First-principles data

compound & space group & system & functional & remark & result \\
\hline
elementary step CH₃CH₂I* → CH₂CH₂I* + H* on CO-covered Rh(111) with 9.9 preadsorbed CO per nm² & - & 1.01 nm² of surface per periodic cell & RPBE//rev-vdW-DF2 & the reactant is unbound in this method, so this means little & activation energy (Ea) relative to the adsorbed reactant state 1.95 eV \\
trinickel silicide (Ni₃Si) & Pm3̄m & Hf-on-Si substitution & PBEsol on r²SCAN geometries & not checked against measurements & solution energy of Hf relative to bulk Hf and bulk Si 0.67 eV \\
CHC(C)N on the mixed cobalt/silicon-terminated CoSi₂ (110) surface & - & - & RPBE//rev-vdW-DF2 & the same calculation in rev-vdW-DF2 missed its lab check & formation energy relative to CH₄(g), NH₃(g) and H₂(g) 5.42 eV \\
reaction Ir(acac)3* → Ir(CH₃C(O)CC(CH₃)O)(acac)2* + H* on Ir(211) predosed with 1.1 acac per nm² & - & 1.82 nm² cell, acac: acetylacetonate & harmonic transition-state theory on optB88-vdW//rev-vdW-DF2 & the same calculation in rev-vdW-DF2 missed its lab check on clean surfaces' barriers; may be too fast, as any rise to the separated fragments isn't counted & decadic logarithm of the forward rate coefficient in s⁻¹ at 200 °C 4.1; decadic logarithm of the forward rate coefficient in s⁻¹ at 300 °C 5.7; decadic logarithm of the forward rate coefficient in s⁻¹ at 400 °C 6.9 \\
(101)-oriented α-cristobalite SiO₂ with 4.9 single surface silanol groups per square nanometer & - & etch step (*NH)SiF2(CH3) + HF(g) + NH3(g) → *NH2 + NH3(g) + SiF3(CH3)(g) (HF breaking the last Si-N back bond, with NH3 as the proton's relay), computational cell spanning 1.63 nm² in the surface plane & HSE06-D3(BJ)//r²SCAN+rVV10 & not checked against measurements; a better way to the gas may need less & energy cost of releasing both volatile products from the surface into the gas phase 0.82 eV \\
Si(100)-2×1 slab with the dangling bond of every dimer atom saturated by one H & - & reaction Si-H* + AlMe3 → Si-Me* + AlHMe2 (ligand's swap with surface hydrogen), calculated in a cell of 1.18 square nanometers & transition-state theory on rev-vdW-DF2//r²SCAN+rVV10 & not checked against measurements & log10 of the number of barrier crossings per second per free site from the gas at 1 Torr and 100 °C -6.6; log10 of the number of barrier crossings per second per free site from the gas at 1 Torr and 200 °C -5.2; log10 of the number of barrier crossings per second per free site from the gas at 1 Torr and 300 °C -4.4; log10 of the number of barrier crossings per second per free site from the gas at 1 Torr and 400 °C -3.7; base-10 log of the elementary-step rate constant, in s⁻¹, from the adsorbed initial state at 100 °C -0.5; base-10 log of the elementary-step rate constant, in s⁻¹, from the adsorbed initial state at 200 °C 2.1 \\
gaseous CoHCl2I & - & - & PBE0-D3(BJ)//ωB97X-D3(BJ) & spin-contaminated; a species has a lower, rearranged form & energy of the quartet relative to the doublet 5.2 kJ/mol \\
am-HfO₂ with a surface F concentration of 6.7 at./nm² & - & surface Hf atom (bonded to 4 O and 2 F, and to O of the adsorbate; 3.3 Å below the adsorbate-free surface's top heavy atom) beside intact adsorbed hexafluoroacetylacetone (enol), areal coverage of 0.84 per square nanometer & HSE06 ΔSCF on r²SCAN+rVV10 geometries & its lab check passed, but had no case like this; one small patch, and a learned potential made the glass; the surface is metastable, as it has a lower form; a bond of the surface opens; less sure for a transition metal in a compound & XPS chemical shift of Hf 4f7/2 from the substrate component 0.95 eV \\
boron nitride (BN) & F4̄3m & N monovacancy complexed with a Be-on-B substitution, global-minimum configuration found for each charge state & HSE06 & not checked against measurements & V_rel (q = +1, EF = VBM) 3.4 Å³; relaxation volume at charge +1, Fermi level at the bottom of the conduction band 4.0 Å³; ∂E^f/∂ε_biax, (001) plane, tensile ε > 0, q = +1, EF = VBM -135 meV/%; lowest slope of formation energy vs. tensile strain among defect orientations, uniaxial stress along [110], charge +1, Fermi level at the valence band maximum -96 meV/%; max. dE_f/dε over orientations (uniaxial stress ∥ [110], tensile ε > 0, q = +1, EF = E_VBM) -40 meV/% \\
titanium carbosilicide (Ti₃SiC₂) & P6₃/mmc & one O atom captured by the C monovacancy & PBEsol on rescaled r²SCAN geometries & not checked against measurements; the lowest interstitial has a host atom off its site, which may take a high barrier to reach & log₁₀ cv for 50% O trapping at 100 °C (cv in vacancies per host atom) -45.9; log₁₀ cv for 50% O trapping at 400 °C (cv in vacancies per host atom) -25.4; log₁₀ cv for 50% O trapping at 800 °C (cv in vacancies per host atom) -15.9 \\
3-atom Zn cluster supported on H-covered Ru(0001) (one full layer of H, all in fcc hollows) & - & most stable 3D or vertical isomer & r²SCAN+rVV10 & - & shortest intracluster Zn–Zn distance 2.37 Å; minimum distance to surface H atoms 1.93 Å; net atomic charge summed over the cluster, Bader method 0.84 e; sum of the Hirshfeld spin moments of the cluster atoms 0.0 μB; adhesion energy relative to the free cluster frozen in its supported geometry (positive = bound) 3.19 eV \\
clean (111) surface of copper & - & C atom (bonded to 3 H and N; one of 4 alike) of intact adsorbed Zr(NEtMe)4, areal coverage of 0.67 per square nanometer & r²SCAN ΔSCF on r²SCAN+rVV10 geometries & not checked against measurements & core-level C 1s binding-energy shift (relative to C bonded to 3 H and N in gaseous Zr(NEtMe)4, a mean over 4 such atoms, after adding the adsorbate-free surface's work function) -0.62 eV; initial-state part of the C 1s shift (relative to C bonded to 3 H and N in gaseous Zr(NEtMe)4, a mean over 4 such atoms, after adding the adsorbate-free surface's work function) 1.42 eV; final-state (screening) part of the C 1s shift (relative to C bonded to 3 H and N in gaseous Zr(NEtMe)4, a mean over 4 such atoms, after adding the adsorbate-free surface's work function) -2.04 eV \\
beta-Ga2O3 & C2/m & Sr on Ga's site, charge 0, spin 1/2, on the Ga site with 6 O at a mean 2.00 Å, about C1 symmetry, nucleus: Ga with 6 O at 1.93 to 2.06 Å, 4.1 Å from the atom with the most spin & HSE06 & a lower, rearranged state exists; the isotropic part lacks core polarization & ⁶⁹Ga A-tensor eigenvalue of least magnitude -24.9 MHz; intermediate-magnitude principal value of the ⁶⁹Ga hyperfine tensor -30.7 MHz; ⁶⁹Ga A-tensor eigenvalue of largest magnitude -31.1 MHz \\
substitutional Cl at the O site in an amorphous HfO₂ stack between TiN(001) electrodes & - & interface #1, 2.4 Å from the electrode's outermost atomic layer, first shell of 2 Hf and 1 Ti, 8.6×10¹³/cm² & LAK & one site in one model; includes a wider rearrangement of the stack; only its sign was checked against measurements & change in the barrier to electrons at the gate electrode (positive when the effective work function goes up) -0.10 eV \\
the aqueous equilibrium [Au(C3H4N2)(H2O)]⁺ + C3H4N2 ⇌ [Au(C3H4N2)2]⁺ + H2O & - & ligand, in any protonation state: pyrazole & ωB97M-V/SMD//B3LYP-D4 with no outer waters & this method missed its lab check; the method's mean absolute error on like measurements is 9.3 log units & binding constant expressed as log10 K at 25 °C 8.6; standard Gibbs energy of reaction (ΔrG°) at 25 °C -49.3 kJ/mol \\
Hf₀.₅Zr₀.₅O₂ on Si(001) with an interfacial SiO₂ layer & - & O atom (bonded to 1 Zr at 2.07 Å and 2 Hf at 2.17 to 2.19 Å; 4.1 Å from the defect's centre; 4.3 Å into the amorphous Hf0.5Zr0.5O2 from the SiO2/Hf0.5Zr0.5O2 interface nearest the channel's upper face) at interstitial H (charge -1; 4.7 Å into the amorphous Hf0.5Zr0.5O2 from the SiO2/Hf0.5Zr0.5O2 interface nearest the channel's lower face) in a stack & HSE06 ΔSCF & atoms' shifts narrowly missed their lab check; one small model of the interface & XPS binding-energy shift of O 1s from the same atom's defect-free value -0.14 eV \\